Computed values

compound; symmetry; system; theory; result
1T-hafnium diselenide; P3̄m1; two-dimensional structure, 5L; PBE+D3(BJ); "average distance from each atom to its closest neighbor 2.670 Å; vertical distance between the top and bottom atoms 27.49 Å; average interlayer spacing 6.077 Å"
GaTa₂C MAX phase (112̄0); P6₃/mmc; 4.6 Å thick film; DFT (PBEsol); "average distance from each atom to its closest neighbor 2.249 Å; distance between the top and bottom atomic planes of the slab 3.025 Å; shortest interatomic contact 2.052 Å"
Ta₂Se (100); P4/nmm; 6.7 Å thick film; DFT (PBE); "average distance from each atom to its closest neighbor 2.645 Å; distance between the top and bottom atomic planes of the slab 5.324 Å; shortest interatomic contact 2.604 Å"
WNbTaSe₄S₂; Cm; two-dimensional structure, 2L; PBE+D3(BJ); "average distance from each atom to its closest neighbor 2.491 Å; vertical distance between the top and bottom atoms 9.743 Å; average interlayer spacing 6.230 Å"